Relaxed structures from a DFT study of randomly placed B atoms on Al sites in NiAl (Pm-3m); 2.8 per 100 lattice sites, or 6% of the Al sites

They can include metastable forms, forms that only their symmetry keeps from distorting, and reference structures, such as a clean host or a free molecule. Many lattices were held, and may come from another functional. Learned potentials proposed many of the starting structures, and made any amorphous part.

A periodic cell (100 Al, 6 B and 106 Ni atoms), relaxed in PBEsol with the lattice free:
212
Lattice="-0.0101 -11.3754 5.7176 2.8656 -5.6632 -11.3913 14.2648 2.8409 2.8276" pbc="T T T"
Al 4.306 -7.083 -10.026
Al 9.985 -4.252 -9.972
Ni 2.887 -11.324 -8.458
Ni 2.988 -8.408 -8.492
Ni 5.674 -8.411 -8.47
Ni 5.621 -5.763 -8.484
Ni 2.931 -5.738 -8.471
Ni 8.685 -5.599 -8.41
Ni 11.348 -5.56 -8.447
B 4.315 -7.036 -7.533
B 10.05 -4.251 -7.156
Al 9.999 -9.911 -7.109
Al 7.147 -9.849 -7.065
Al 10.056 -7.114 -7.147
Al 12.86 -7.053 -7.129
Al 7.167 -7.047 -7.064
Al 7.028 -4.324 -7.087
Al 4.245 -4.237 -7.077
Al 12.897 -4.227 -7.142
Al 15.72 -4.238 -7.133
Al 4.339 -12.737 -7.042
Al 4.373 -9.928 -7.023
Ni 3.356 -8.021 -6.06
Ni 5.282 -6.088 -5.95
Ni 8.762 -5.56 -5.816
Ni 11.345 -5.539 -5.815
Ni 8.64 -2.939 -5.799
Ni 11.281 -2.917 -5.818
Ni 2.869 -14.193 -5.676
Ni 2.833 -11.392 -5.66
Ni 11.394 -11.362 -5.66
Ni 11.432 -8.502 -5.698
Ni 14.289 -8.451 -5.677
Ni 8.607 -8.408 -5.737
Ni 14.272 -5.638 -5.672
Ni 5.727 -2.796 -5.689
Ni 14.283 -2.819 -5.723
Ni 5.739 -14.225 -5.644
Ni 8.533 -11.297 -5.639
Ni 2.768 -2.972 -5.553
Ni 5.904 -11.17 -5.471
Ni 2.68 -5.506 -5.512
Ni 6.141 -8.474 -5.204
B 7.558 -6.892 -4.666
Al 7.158 -4.313 -4.372
Al 4.32 -12.761 -4.253
Al 12.769 -12.832 -4.267
Al 4.217 -9.867 -4.297
Al 9.974 -9.854 -4.267
Al 12.857 -9.927 -4.276
Al 15.689 -9.925 -4.269
Al 10.032 -7.097 -4.302
Al 12.829 -7.05 -4.304
Al 4.44 -4.393 -4.263
B 1.396 -4.286 -4.289
Al 12.821 -4.209 -4.276
Al 9.949 -1.411 -4.291
Al 12.82 -1.431 -4.299
Al 15.702 -1.414 -4.338
Al 7.169 -15.663 -4.223
Al 4.288 -15.64 -4.247
Al 7.199 -12.878 -4.231
Al 9.94 -12.804 -4.239
Al 15.79 -6.982 -4.214
Al 10.009 -4.241 -4.237
Al 15.669 -4.216 -4.249
Al 4.169 -7.109 -4.117
B 6.867 -9.987 -3.998
Ni 6.169 -6.231 -3.385
Ni 8.039 -8.428 -3.325
Ni 8.374 -11.12 -3.043
Ni 8.57 -5.782 -2.98
Ni 2.823 -2.974 -2.951
Ni 2.859 -14.203 -2.851
Ni 14.275 -14.204 -2.878
Ni 14.249 -11.381 -2.862
Ni 5.743 -11.312 -2.867
Ni 11.386 -11.328 -2.866
Ni 14.29 -8.472 -2.859
Ni 2.665 -5.539 -2.942
Ni 8.526 -2.882 -2.876
Ni 5.725 -2.828 -2.901
Ni 5.705 -14.216 -2.81
Ni 2.85 -11.372 -2.843
Ni 5.597 -8.633 -2.755
Ni 11.491 -8.5 -2.844
Ni 11.39 -5.691 -2.831
Ni 14.186 -5.669 -2.849
Ni 11.381 -2.809 -2.848
Ni 14.352 -2.749 -2.764
Ni 14.385 -0.131 -2.761
Ni 8.656 -14.402 -2.652
Ni 11.264 -14.3 -2.7
Ni 2.828 -8.558 -2.731
Al 9.921 -12.697 -1.457
Al 9.914 -9.888 -1.489
Al 9.93 -7.136 -1.466
Al 7.091 -4.381 -1.518
Al 4.302 -4.3 -1.477
Al 15.721 -4.35 -1.478
Al 1.441 -1.463 -1.463
Al 4.292 -1.436 -1.461
Al 4.255 -12.808 -1.388
Al 7.16 -12.781 -1.441
Al 12.795 -12.797 -1.432
Al 15.707 -12.801 -1.436
Al 1.406 -9.957 -1.369
Al 4.243 -9.985 -1.356
Al 15.673 -9.956 -1.421
Al 7.13 -9.902 -1.405
Al 12.835 -9.945 -1.421
Al 1.423 -7.064 -1.406
Al 7.128 -7.14 -1.389
Al 12.834 -7.097 -1.393
Al 15.697 -7.09 -1.425
Al 4.295 -7.048 -1.432
Al 9.944 -4.291 -1.427
Al 12.822 -4.233 -1.42
Al 7.132 -1.489 -1.442
Al 9.924 -1.411 -1.437
Al 12.784 -1.42 -1.431
Al 1.423 -4.259 -1.347
Ni 14.443 -0.175 -0.168
Ni 5.813 0.093 -0.151
Ni 8.42 0.135 -0.171
Ni 14.357 -2.762 -0.124
Ni 2.842 -11.388 0.047
Ni 5.707 -11.391 0.006
Ni 11.371 -11.355 -0.003
Ni 14.247 -11.391 -0.006
Ni 8.549 -11.328 0.007
Ni 14.254 -8.553 0.029
Ni 2.856 -8.481 0.045
Ni 5.679 -8.516 0.019
Ni 11.362 -8.524 -0.013
Ni 2.897 -5.666 0.014
Ni 8.528 -5.727 0.034
Ni 11.39 -5.686 0.014
Ni 14.291 -5.666 -0.007
Ni 5.708 -2.887 -0.033
Ni 8.527 -2.888 0.001
Ni 2.898 -2.833 -0.022
Ni 11.367 -2.822 0.006
Ni 2.873 -0.03 0
Ni 11.368 -0.002 -0.001
Ni 8.562 -8.506 0.077
Ni 5.692 -5.691 0.065
Al 7.157 -12.79 1.421
Al 12.845 -9.984 1.447
Al 1.424 -9.923 1.45
Al 7.107 -9.949 1.403
Al 12.832 -7.101 1.428
Al 7.12 -4.259 1.447
Al 9.981 -4.271 1.43
Al 12.845 -4.236 1.401
Al 4.334 -1.381 1.419
Al 7.13 -1.385 1.395
Al 9.918 -1.369 1.399
Al 12.862 -1.418 1.387
Al 9.921 1.433 1.403
Al 12.873 1.375 1.373
Al 1.429 -12.776 1.452
Al 4.279 -12.798 1.454
Al 4.283 -9.951 1.47
Al 15.692 -9.984 1.451
Al 9.964 -9.948 1.462
Al 1.433 -7.064 1.466
Al 4.298 -7.115 1.498
Al 7.103 -7.119 1.494
Al 9.97 -7.125 1.478
Al 1.452 -4.251 1.465
Al 4.271 -4.222 1.46
Ni 11.385 -11.388 2.847
Ni 8.586 -2.829 2.824
Ni 11.414 -2.807 2.831
Ni 11.415 0.003 2.8
Ni 2.838 -11.381 2.859
Ni 8.433 -11.267 2.947
Ni 2.84 -8.498 2.881
Ni 11.444 -8.549 2.863
Ni 14.26 -8.532 2.867
Ni 8.553 -5.684 2.877
Ni 11.405 -5.687 2.867
Ni 2.881 -5.649 2.907
Ni 5.673 -5.645 2.901
Ni 14.251 -5.638 2.857
Ni 5.691 -2.778 2.87
Ni 14.247 -2.833 2.875
Ni 14.268 -0.008 2.868
Ni 5.799 -11.297 2.952
Ni 5.807 -8.669 2.994
Ni 8.43 -8.625 2.959
Al 1.427 -9.953 4.294
Al 4.223 -9.968 4.285
B 7.104 -9.959 4.279
Al 12.865 -10.001 4.286
Al 10.014 -9.944 4.275
Al 4.284 -7.1 4.337
Al 9.959 -7.137 4.294
Al 12.836 -7.103 4.283
Al 7.091 -7.05 4.307
Al 9.991 -4.255 4.284
Al 12.826 -4.239 4.296
Al 12.857 -1.387 4.304
Ni 5.781 -8.659 5.592
Ni 8.402 -8.629 5.565
Ni 11.423 -8.556 5.722
Ni 14.261 -8.527 5.694
Ni 11.391 -5.707 5.705
Ni 14.27 -5.659 5.715
Al 12.829 -7.107 7.113
Ni 14.259 -8.54 8.49

A periodic cell (100 Al, 6 B and 106 Ni atoms), relaxed in PBEsol with the lattice free:
212
Lattice="-2.8519 5.6799 -11.3652 2.8328 -11.3904 -5.6932 -14.2836 -2.8724 -0.01" pbc="T T T"
Ni -0.165 -5.573 -16.974
Al -7.142 -7.113 -15.679
B -1.43 -4.272 -15.666
Al -9.974 -7.154 -15.599
Al -12.835 -7.149 -15.649
Al -4.32 -7.086 -15.611
Al -7.155 -4.344 -15.575
Al -4.386 -4.347 -15.576
Ni -2.666 -5.528 -14.438
Ni -14.454 -5.893 -14.318
Ni -0.125 -5.609 -14.34
Ni -2.786 -2.989 -14.252
Ni -11.502 -8.581 -14.199
Ni -11.435 -5.728 -14.207
Ni -14.284 -2.866 -14.236
Ni -11.443 -2.91 -14.228
Ni -8.59 -2.886 -14.189
Ni -5.718 -2.892 -14.171
Ni -8.441 -8.457 -14.125
Ni -5.844 -8.411 -14.09
Ni -8.478 -5.832 -14.059
Ni -5.904 -5.853 -13.982
Al -12.941 -9.987 -12.788
Al -9.976 -9.909 -12.803
Al -12.957 -7.177 -12.784
B -7.193 -7.167 -12.844
Al -10.07 -7.144 -12.781
Al -4.204 -7.056 -12.825
Al -1.504 -7.081 -12.827
Al -4.23 -4.352 -12.763
Al -12.907 -4.336 -12.819
Al -10.007 -4.33 -12.769
Al -10.011 -1.452 -12.787
Al -15.71 -1.433 -12.814
Al -12.85 -1.439 -12.811
Al -7.152 -1.442 -12.784
Al -4.268 -1.446 -12.806
Al -1.431 -1.448 -12.808
Al -7.147 1.401 -12.783
Al -4.289 1.431 -12.788
Al -1.482 -4.361 -12.66
Al -7.125 -4.27 -12.725
Ni -8.388 -8.395 -11.555
Ni -2.969 -8.585 -11.46
Ni -5.805 -8.372 -11.491
Ni -11.482 -8.585 -11.394
Ni -8.462 -5.795 -11.441
Ni -11.507 -5.727 -11.366
Ni -14.295 -2.871 -11.404
Ni -11.436 -2.892 -11.368
Ni -8.596 -2.905 -11.352
Ni -5.654 -2.875 -11.388
Ni -2.853 -2.79 -11.351
Ni -14.294 0.003 -11.381
Ni -5.714 -0.012 -11.376
Ni -2.85 -0.001 -11.356
Ni -2.847 2.831 -11.371
Ni -0.186 -8.47 -11.324
Ni -5.608 -5.803 -11.309
Ni -14.332 -5.723 -11.348
Ni -11.407 -0.02 -11.335
Ni -8.599 -0.015 -11.338
Ni -14.237 2.815 -11.338
Ni -11.397 2.803 -11.319
Ni -8.565 2.831 -11.343
Ni -5.749 2.812 -11.336
Ni -0.193 -5.875 -11.175
Ni -2.892 -6.173 -10.873
B -4.525 -7.314 -10.162
Al -7.146 -10.006 -10.073
Al -12.818 -10.046 -9.987
Al -9.964 -9.992 -10.028
Al -4.32 -9.99 -10.042
Al -12.898 -7.194 -9.95
Al -10.002 -7.164 -9.995
Al -7.128 -1.468 -10.015
Al -12.881 -1.441 -10.005
Al -4.293 4.211 -9.975
Al -7.161 -7.125 -9.926
Al -12.886 -4.278 -9.932
Al -10.006 -4.288 -9.934
Al -7.085 -4.323 -9.929
Al -4.255 -4.256 -9.937
Al -1.473 -4.279 -9.922
Al -10.007 -1.472 -9.894
Al -15.698 -1.434 -9.934
Al -4.298 -1.421 -9.917
Al -1.402 -1.387 -9.904
Al -15.724 1.402 -9.94
Al -12.828 1.4 -9.889
Al -9.985 1.362 -9.854
Al -7.18 1.399 -9.901
Al -4.314 1.39 -9.925
B -1.329 -6.963 -9.766
Ni -2.921 -8.083 -9.035
Ni -5.593 -8.5 -8.711
Ni -0.221 -8.412 -8.727
Ni -5.473 -5.913 -8.699
Ni -8.552 -11.398 -8.567
Ni -5.728 -11.378 -8.608
Ni -11.419 -8.63 -8.55
Ni -8.577 -8.598 -8.563
Ni -11.438 -5.735 -8.553
Ni -11.416 -11.416 -8.54
Ni -14.28 -5.756 -8.524
Ni -0.075 -5.79 -8.537
Ni -8.63 -5.72 -8.543
Ni -8.411 -2.831 -8.454
Ni -2.835 -2.85 -8.504
Ni -2.85 0.012 -8.521
Ni -5.742 2.835 -8.527
Ni -2.88 2.856 -8.513
Ni -2.813 -5.665 -8.448
Ni -11.59 -2.776 -8.43
Ni -14.187 -2.709 -8.402
Ni -5.813 -2.728 -8.42
Ni -11.6 -0.182 -8.403
Ni -8.41 -0.207 -8.422
Ni -14.217 -0.078 -8.421
Ni -5.832 -0.116 -8.422
Al -7.111 -9.965 -7.165
Al -4.267 -9.931 -7.2
Al -1.477 -9.912 -7.167
Al 1.337 -9.919 -7.2
Al -7.105 -7.174 -7.155
Al -7.073 -4.406 -7.174
Al -10.017 -12.827 -7.085
Al -10.012 -10.032 -7.098
Al -12.856 -7.183 -7.123
Al -10.004 -7.171 -7.125
Al -4.24 -7.192 -7.093
Al -1.461 -7.19 -7.068
Al 1.383 -7.175 -7.109
Al -12.878 -4.341 -7.123
Al -10.006 -4.259 -7.136
Al -4.309 -4.281 -7.122
Al -1.417 -4.273 -7.078
B -12.867 -1.451 -7.114
Al -9.989 -1.499 -7.135
B -7.137 -1.48 -7.137
Al -4.238 -1.417 -7.108
Al -1.403 -1.383 -7.096
Al -9.978 1.286 -7.119
Al -4.33 1.41 -7.117
Al -7.207 1.455 -7.136
Al -1.507 1.478 -7.072
Ni -2.892 -11.365 -5.767
Ni -11.569 -2.787 -5.811
Ni -8.407 -2.815 -5.838
Ni -14.185 -2.722 -5.813
Ni -5.814 -2.75 -5.836
Ni -11.551 -0.183 -5.831
Ni -8.421 -0.206 -5.833
Ni -14.138 -0.111 -5.818
Ni -5.825 -0.089 -5.793
Ni -8.526 -11.411 -5.682
Ni -5.716 -11.378 -5.72
Ni -11.444 -8.602 -5.698
Ni -8.565 -8.609 -5.693
Ni -5.701 -8.6 -5.66
Ni -5.695 -5.767 -5.698
Ni -11.424 -5.694 -5.705
Ni -8.561 -5.714 -5.73
Ni -2.86 -5.722 -5.685
Ni -0.016 -5.729 -5.694
Ni -2.846 -2.844 -5.688
Ni 0.001 -2.84 -5.68
Ni -2.88 0.038 -5.679
Ni -11.611 -11.542 -5.584
Ni 0.038 -11.276 -5.636
Ni -2.873 -8.596 -5.602
Ni 0.054 -8.68 -5.525
Al -10.045 -10.037 -4.275
Al -7.149 -7.152 -4.279
Al -12.862 -7.127 -4.282
Al -9.999 -7.139 -4.297
Al -7.129 -4.285 -4.318
Al -4.307 -4.262 -4.308
Al -1.428 -4.264 -4.261
Al -12.867 -4.249 -4.29
Al -9.992 -4.241 -4.347
Al -9.988 -1.452 -4.344
Al -4.309 -1.436 -4.303
Al -1.421 -1.371 -4.288
Al -4.394 1.405 -4.292
Al -1.446 1.47 -4.296
Al -7.122 -10.018 -4.236
Al -1.425 -7.155 -4.237
Al -4.29 -7.144 -4.237
Al 1.399 -7.097 -4.247
Al -7.136 -1.466 -4.247
Al -12.847 -1.442 -4.227
Ni -11.421 -5.668 -2.882
Ni -8.572 -5.697 -2.889
Ni -5.724 -5.678 -2.856
Ni -2.857 -5.683 -2.857
Ni -11.4 -2.861 -2.851
Ni -8.582 -2.879 -2.882
Ni -5.711 -2.878 -2.853
Ni -2.876 -2.836 -2.862
Ni -0.01 -2.791 -2.853
Ni -2.902 0.02 -2.871
Ni -0.01 -5.685 -2.836
Ni -14.306 -2.829 -2.84
Ni -5.714 -0.076 -2.849
Al -9.984 -4.283 -1.423
Al -7.151 -4.281 -1.419
Al -12.88 -4.239 -1.408
Al -9.968 -1.438 -1.436
Al -7.157 -1.448 -1.436
Al -4.267 -1.413 -1.402
Al -1.454 -1.395 -1.413

A periodic cell (100 Al, 6 B and 106 Ni atoms), relaxed in PBEsol with the lattice free:
212
Lattice="-0.0123 -5.6783 11.3953 -8.5917 8.5509 5.7235 -11.4167 -8.526 -2.8407" pbc="T T T"
Al -12.876 -7.116 -1.432
Al -9.875 -7.04 -1.437
Ni -6.13 -3.226 -0.351
Ni -8.22 -5.282 -0.338
Ni -11.341 -8.467 -0.086
Ni -14.295 -5.71 0.024
Ni -11.457 -5.711 0.015
Ni -8.631 -2.793 -0.032
Al -9.949 -4.284 1.392
Al -12.853 -4.249 1.442
Al -4.363 -4.208 1.372
Al -7.133 -1.472 1.418
Al -10.003 -1.419 1.432
Al -4.356 -1.441 1.397
Al -1.41 -1.392 1.397
Al -4.315 1.414 1.44
Al -12.799 -7.164 1.486
Al -10.001 -7.09 1.466
Al -15.707 -4.276 1.462
Al -7.161 -4.261 1.544
Al -12.866 -1.402 1.456
Ni -11.398 -5.6 2.847
Ni -2.889 -2.801 2.785
Ni -2.864 -0.008 2.83
Ni -14.339 0.12 2.804
Ni -8.552 -8.51 2.883
Ni -14.248 -5.695 2.871
Ni -5.679 -5.658 2.887
Ni -17.149 -2.892 2.903
Ni -14.284 -2.85 2.928
Ni -8.6 -2.851 2.91
Ni -11.422 -2.846 2.885
Ni -11.444 -0.006 2.875
Ni -8.574 -0.004 2.873
Ni -5.733 -0.037 2.894
Ni -8.567 2.84 2.898
Ni -5.719 2.828 2.885
Ni -8.642 -5.705 2.985
Ni -5.708 -2.825 2.967
Ni -11.692 -8.937 3.29
Al -1.397 -1.389 4.21
Al -18.525 -1.336 4.25
Al -15.761 -1.337 4.244
Al -12.894 4.287 4.246
Al -10.067 -7.173 4.344
Al -12.839 -7.062 4.263
Al -7.102 -7.086 4.257
Al -15.691 -4.287 4.331
Al -7.179 -4.246 4.342
Al -4.248 -4.214 4.333
Al -12.859 -1.39 4.317
Al -10.018 -1.413 4.264
Al -7.184 -1.412 4.34
Al -15.741 1.429 4.32
Al -12.842 1.412 4.312
Al -10.022 1.418 4.321
Al -7.173 1.394 4.331
Al -4.266 1.395 4.31
Al -9.999 4.287 4.306
Al -7.139 4.265 4.298
Al -9.82 -9.949 4.414
Al -10.036 -4.289 4.404
Al -12.824 -4.245 4.365
Al -4.222 -1.43 4.355
B -13.138 -9.716 4.574
Ni -11.709 -11.031 5.382
Ni -17.163 -2.793 5.698
Ni -14.327 -2.781 5.688
Ni -5.749 -2.837 5.731
Ni -5.693 0.022 5.729
Ni -14.346 0.061 5.719
Ni -14.292 2.845 5.653
Ni -5.727 2.824 5.735
Ni -11.483 2.904 5.721
Ni -8.595 2.86 5.717
Ni -11.426 5.736 5.704
Ni -8.539 5.746 5.71
Ni -11.647 -8.491 5.818
Ni -14.2 -8.417 5.821
Ni -14.191 -5.781 5.831
Ni -8.477 -5.771 5.752
Ni -5.729 -5.688 5.768
Ni -8.716 -2.742 5.843
Ni -11.329 -0.085 5.843
Ni -8.719 -0.091 5.838
Ni -17.19 -0.004 5.808
Ni -2.797 -0.026 5.832
Ni -8.346 -8.337 5.89
Ni -11.614 -5.865 5.896
Ni -11.276 -2.687 5.888
Ni -2.518 -2.552 5.993
B -6.913 -7.023 6.96
Al -10.013 -9.945 7.101
Al -10.037 -7.188 7.135
Al -4.263 -7.119 7.141
Al -1.425 -4.338 7.146
Al -15.717 -4.247 7.127
Al -12.844 -4.168 7.13
Al -7.19 -4.198 7.141
Al -4.23 -4.213 7.108
Al -12.927 -1.382 7.137
B -10.043 -1.368 7.147
Al -7.13 -1.393 7.149
Al -15.776 1.527 7.134
Al -12.873 1.456 7.143
Al -10.05 1.51 7.149
Al -10.017 4.323 7.139
Al -7.174 4.273 7.15
Al -12.894 -9.99 7.199
Al -15.797 -7.073 7.155
B -12.877 -7.122 7.165
Al -9.999 -4.418 7.176
Al -18.63 -1.351 7.22
Al -15.736 -1.387 7.163
Al -4.295 -1.371 7.173
Al -7.199 1.413 7.151
Al -4.285 1.444 7.171
Ni -8.265 -6.071 8.22
Ni -14.206 -8.362 8.444
Ni -14.188 -5.758 8.426
Ni -5.763 -5.749 8.43
Ni -8.782 -2.663 8.411
Ni -8.755 -0.083 8.448
Ni -11.411 -14.158 8.521
Ni -8.463 -11.256 8.538
Ni -5.877 -8.492 8.487
Ni -11.598 -8.441 8.468
Ni -11.613 -5.825 8.472
Ni -5.693 -2.829 8.533
Ni -11.337 -2.717 8.46
Ni -2.834 -2.736 8.522
Ni -11.371 -0.078 8.468
Ni -11.462 -11.372 8.618
Ni -8.451 -8.654 8.622
Ni -2.907 -5.733 8.569
Ni -17.185 -5.644 8.586
Ni -19.962 -2.859 8.574
Ni -17.157 -2.799 8.573
Ni -14.297 -2.818 8.556
Ni -14.298 0.048 8.571
Ni -5.738 0.021 8.575
Ni -11.47 2.936 8.577
Ni -8.625 2.875 8.579
Ni -5.763 2.859 8.565
Ni -8.566 5.749 8.562
B -7.054 -10.029 9.589
Al -10.076 -9.903 9.927
Al -9.99 -7.079 9.88
Al -15.684 -4.28 9.914
Al -10.017 -4.276 9.9
Al -7.215 -4.272 9.876
Al -4.323 -4.272 9.926
Al -1.453 -4.234 9.925
Al -7.205 -1.426 9.942
Al -12.908 -9.922 9.99
Al -4.394 -7.165 9.99
Al -15.708 -7.083 9.973
Al -7.157 -7.056 10.018
Al -12.865 -4.266 9.952
Al -12.897 -1.405 10
Al -10.041 -1.405 10.046
Al -4.304 -1.387 9.996
Al -12.851 1.433 9.981
Al -10.037 1.43 9.976
Al -7.211 1.416 9.967
Al -10.046 4.348 10.018
Al -7.163 4.297 9.986
Al -12.918 -7.07 10.069
Al -18.584 -4.187 10.053
Al -15.699 -1.411 10.06
Ni -14.315 -8.505 11.446
Ni -11.423 -8.504 11.391
Ni -17.131 -5.655 11.378
Ni -11.389 -5.671 11.35
Ni -8.587 -5.666 11.409
Ni -2.941 -5.713 11.366
Ni -5.756 -5.618 11.404
Ni -8.589 -2.881 11.38
Ni -2.915 -2.875 11.391
Ni -11.479 -2.839 11.393
Ni -5.744 -2.844 11.364
Ni -11.473 0.009 11.427
Ni -8.593 0.008 11.419
Ni -5.766 -0.01 11.403
Ni -11.447 2.84 11.411
Ni -8.597 2.873 11.41
Ni -14.326 -2.97 11.49
Ni -14.353 0.158 11.53
Ni -14.44 -5.583 11.558
Ni -16.888 -3.11 11.665
Al -12.821 -4.259 12.842
Al -7.164 -4.26 12.845
Al -10.021 -4.249 12.841
Al -18.708 -4.134 12.793
Al -15.688 -1.416 12.799
Al -12.89 -1.405 12.841
Al -10.016 -1.421 12.849
Al -7.167 -1.434 12.828
Al -4.296 -1.4 12.812
Al -10.018 1.42 12.847
Al -7.161 1.442 12.834
Al -15.741 -7.135 12.869
B -15.432 -4.167 12.859
Ni -16.886 -5.256 13.877
Ni -14.393 -2.857 14.236
Ni -5.735 0.016 14.246
Ni -11.449 -2.812 14.291
Ni -11.444 0.014 14.3
Ni -8.557 0.02 14.281
Ni -8.576 2.824 14.284
Al -10.018 1.457 15.692
Al -7.095 1.496 15.712
